Formula	Symmetry	Theory	σ_abs/V for a small spherical nanoparticle in water at λ = 400–700 nm [μm²/μm³]	σ_abs/V for a small spherical nanoparticle in water at λ = 700–1350 nm [μm²/μm³]
Bi	Pmmn	r2SCAN+rVV10	5.8	1.3